DFT results

CrFe2Ni5 (I4/mmm) by DFT (r2SCAN) (remark: doubtful: it relaxed to a cell whose proportions differ from the given one's by over 8%) → elastic constant C13 160.9 GPa, elastic constant C33 242.2 GPa, elastic constant C44 127.9 GPa, largest spin moment on one atom 3.204 μB, Poisson's ratio (Hill average) 0.300, longitudinal speed of sound in a polycrystal 5.858 km/s
CdScPS (#160) by DFT (r2SCAN) → elastic constant C13 49.56 GPa, elastic constant C33 99.70 GPa, elastic constant C44 11.37 GPa, Poisson's ratio (Hill average) 0.395, longitudinal speed of sound in a polycrystal 4.793 km/s, transverse speed of sound in a polycrystal 1.994 km/s
ZrS2 (P63mc) by r2SCAN+rVV10 → elastic constant C13 9.75 GPa, elastic constant C33 34.90 GPa, elastic constant C44 6.76 GPa, Poisson's ratio (Hill average) 0.250
intermetallic V₂Al (#139), on the lattice of Nb2Al by hybrid DFT (HSE06) → elastic constant C13 30.50 GPa, elastic constant C33 117.2 GPa, elastic constant C44 70.14 GPa, Poisson's ratio (Hill average) 0.122, longitudinal speed of sound in a polycrystal 5.424 km/s, transverse speed of sound in a polycrystal 3.559 km/s
Ca₄AsS₂Cl (#139) by WC → elastic constant C13 18.61 GPa, elastic constant C33 102.1 GPa, elastic constant C44 26.83 GPa, Poisson's ratio (Hill average) 0.224, longitudinal speed of sound in a polycrystal 5.778 km/s, transverse speed of sound in a polycrystal 3.448 km/s
B₂PN (#122) by GFN1-xTB (tight binding) → elastic constant C13 138.8 GPa, elastic constant C33 442.6 GPa, elastic constant C44 242.8 GPa, Poisson's ratio (Hill average) 0.171, Vickers hardness (empirical estimate) 30.98 GPa, longitudinal speed of sound in a polycrystal 12.74 km/s
mercury lead selenide (HgPbSe) (#156) by DFT (r2SCAN) → elastic constant C13 15.58 GPa, elastic constant C33 18.25 GPa, elastic constant C44 9.00 GPa, Poisson's ratio (Hill average) 0.325, longitudinal speed of sound in a polycrystal 1.915 km/s, transverse speed of sound in a polycrystal 0.976 km/s
tantalum molybdenum carbide (TaMoC₂) (#187) by hybrid DFT (HSE06) → elastic constant C13 147.8 GPa, elastic constant C33 901.9 GPa, elastic constant C44 176.6 GPa, Poisson's ratio (Hill average) 0.255, longitudinal speed of sound in a polycrystal 7.309 km/s, transverse speed of sound in a polycrystal 4.192 km/s
aluminum selenide (#109) by DFT (PBEsol) → elastic constant C13 9.99 GPa, elastic constant C33 41.82 GPa, elastic constant C44 17.63 GPa, Poisson's ratio (Hill average) 0.256, longitudinal speed of sound in a polycrystal 3.595 km/s, transverse speed of sound in a polycrystal 2.060 km/s
intermetallic CrCoAl (#107) by DFT (PBEsol) → elastic constant C13 164.4 GPa, elastic constant C33 257.5 GPa, elastic constant C44 181.8 GPa, Poisson's ratio (Hill average) 0.255, longitudinal speed of sound in a polycrystal 7.431 km/s, transverse speed of sound in a polycrystal 4.259 km/s
intermetallic BaLa₂Cu (#166) by DFT (PBEsol) → elastic constant C13 13.68 GPa, elastic constant C33 37.53 GPa, elastic constant C44 8.85 GPa, Poisson's ratio (Hill average) 0.375, longitudinal speed of sound in a polycrystal 2.083 km/s, transverse speed of sound in a polycrystal 0.931 km/s
NaRhS2 (R3m) by DFT (r2SCAN) → elastic constant C13 41.23 GPa, elastic constant C33 102.6 GPa, elastic constant C44 17.47 GPa, Poisson's ratio (Hill average) 0.315, longitudinal speed of sound in a polycrystal 5.154 km/s, transverse speed of sound in a polycrystal 2.680 km/s
PbZnOTe (P63mc) by DFT (PBEsol) → elastic constant C13 42.48 GPa, elastic constant C33 75.02 GPa, elastic constant C44 22.61 GPa, Poisson's ratio (Hill average) 0.332, longitudinal speed of sound in a polycrystal 3.386 km/s, transverse speed of sound in a polycrystal 1.697 km/s
intermetallic WCo₄ (#87) by DFT (r2SCAN) → elastic constant C13 206.8 GPa, elastic constant C33 275.7 GPa, elastic constant C44 171.3 GPa, largest spin moment on one atom 1.484 μB, Poisson's ratio (Hill average) 0.312, longitudinal speed of sound in a polycrystal 5.637 km/s
K₂Ca₂SbBi (#99) by DFT (PBEsol) → elastic constant C13 14.05 GPa, elastic constant C33 31.52 GPa, elastic constant C44 6.41 GPa, Poisson's ratio (Hill average) 0.287, longitudinal speed of sound in a polycrystal 3.003 km/s, transverse speed of sound in a polycrystal 1.641 km/s
intermetallic MgPtPd₂ (#123) by DFT (PBEsol) → elastic constant C13 151.8 GPa, elastic constant C33 221.0 GPa, elastic constant C44 91.45 GPa, Poisson's ratio (Hill average) 0.341, longitudinal speed of sound in a polycrystal 4.570 km/s, transverse speed of sound in a polycrystal 2.242 km/s
intermetallic CrCo₂Ni₉ (#123) by DFT-LDA → elastic constant C13 205.9 GPa, elastic constant C33 351.0 GPa, elastic constant C44 162.1 GPa, largest spin moment on one atom 1.665 μB, magnetocrystalline anisotropy (positive for an easy axis) 0.004 meV/atom, magnetocrystalline anisotropy per volume (positive for an easy axis) 0.056 MJ/m³
sodium aluminum hydride (Na₂AlH₅) (#123) by DFT (PBEsol) → elastic constant C13 9.26 GPa, elastic constant C33 89.20 GPa, elastic constant C44 2.00 GPa, Poisson's ratio (Hill average) 0.345
rubidium niobium oxide (Rb₃NbO₄) (#121) by DFT (PBEsol) → elastic constant C13 27.44 GPa, elastic constant C33 39.50 GPa, elastic constant C44 11.13 GPa, Poisson's ratio (Hill average) 0.371, longitudinal speed of sound in a polycrystal 3.476 km/s, transverse speed of sound in a polycrystal 1.575 km/s
hafnium gallium sulfide (HfGaS₂) (#166) by DFT (r2SCAN) → elastic constant C13 3.85 GPa, elastic constant C33 74.65 GPa, elastic constant C44 3.17 GPa, Poisson's ratio (Hill average) 0.315
intermetallic Fe₆Pt₃PdNi₂ (#123) by DFT (PBEsol) → elastic constant C13 160.6 GPa, elastic constant C33 323.2 GPa, elastic constant C44 131.9 GPa, largest spin moment on one atom 2.876 μB, Poisson's ratio (Hill average) 0.288, longitudinal speed of sound in a polycrystal 5.383 km/s
strontium orthosilicate (#139) by DFT (PBEsol) → elastic constant C13 88.70 GPa, elastic constant C33 253.7 GPa, elastic constant C44 74.48 GPa, Poisson's ratio (Hill average) 0.248, longitudinal speed of sound in a polycrystal 6.896 km/s, transverse speed of sound in a polycrystal 3.992 km/s
intermetallic MnCo₂Pd₉ (#123), on the lattice of MnCo2Ni9 by DFT (PBEsol) → elastic constant C13 583.5 GPa, elastic constant C33 795.4 GPa, elastic constant C44 304.1 GPa, largest spin moment on one atom 3.100 μB, Poisson's ratio (Hill average) 0.361, longitudinal speed of sound in a polycrystal 7.952 km/s
In2SeS (R3m) by PBEsol+D3 → elastic constant C13 19.84 GPa, elastic constant C33 47.98 GPa, elastic constant C44 13.34 GPa, Poisson's ratio (Hill average) 0.287
cadmium germanide (CdGe₂) (#166), on the lattice of MgGe2 by DFT (r2SCAN) → elastic constant C13 65.74 GPa, elastic constant C33 122.5 GPa, elastic constant C44 17.47 GPa, Poisson's ratio (Hill average) 0.361, longitudinal speed of sound in a polycrystal 4.051 km/s, transverse speed of sound in a polycrystal 1.890 km/s
Rb2ZnSnTe4 (I-42m) by DFT (PBEsol) → elastic constant C13 8.42 GPa, elastic constant C33 48.28 GPa, elastic constant C44 8.03 GPa, Poisson's ratio (Hill average) 0.272, longitudinal speed of sound in a polycrystal 2.477 km/s, transverse speed of sound in a polycrystal 1.387 km/s
intermetallic NiCo₆Al (#123) by DFT (PBEsol) → elastic constant C13 181.9 GPa, elastic constant C33 282.6 GPa, elastic constant C44 129.1 GPa, largest spin moment on one atom 1.663 μB, Poisson's ratio (Hill average) 0.327
barium aluminum hafnium oxide (BaAl₂Hf₂O₈) (#147), on the lattice of BaAl2Ti2O8 by DFT (PBEsol) → elastic constant C13 91.21 GPa, elastic constant C33 130.2 GPa, elastic constant C44 12.55 GPa, Poisson's ratio (Hill average) 0.428, longitudinal speed of sound in a polycrystal 4.924 km/s, transverse speed of sound in a polycrystal 1.750 km/s
intermetallic Sc₃PtMn₂ (#123) by hybrid DFT (HSE06) → elastic constant C13 57.11 GPa, elastic constant C33 112.5 GPa, elastic constant C44 52.41 GPa, largest spin moment on one atom 4.347 μB, Poisson's ratio (Hill average) 0.260, longitudinal speed of sound in a polycrystal 4.832 km/s
Na4CdAs2 (R-3m) by DFT (PBEsol) → elastic constant C13 9.57 GPa, elastic constant C33 54.39 GPa, elastic constant C44 5.69 GPa, Poisson's ratio (Hill average) 0.287, longitudinal speed of sound in a polycrystal 3.487 km/s, transverse speed of sound in a polycrystal 1.906 km/s
V2CrRh9 (P4/mmm), on the lattice of V2CrCo9 by DFT (r2SCAN) → elastic constant C13 648.0 GPa, elastic constant C33 1107 GPa, elastic constant C44 473.1 GPa, largest spin moment on one atom 1.541 μB, Poisson's ratio (Hill average) 0.307, longitudinal speed of sound in a polycrystal 9.409 km/s
zirconium chromium indium carbide (Zr₃CrIn₂C₂) (#156) by DFT (r2SCAN) → elastic constant C13 60.58 GPa, elastic constant C33 220.9 GPa, elastic constant C44 77.54 GPa, largest spin moment on one atom 2.301 μB, Poisson's ratio (Hill average) 0.214, longitudinal speed of sound in a polycrystal 5.835 km/s